{"formula": "NaMoTeO₆", "sg": "P3̄1c", "xc": "r2SCAN meta-GGA", "formation energy relative to the convex hull [meV/atom]": 113, "cohesive energy E_c [eV per atom]": 4.51, "ρ [g cm⁻³]": 4.66, "formation energy per atom including spin-orbit coupling [eV per atom]": -1.616}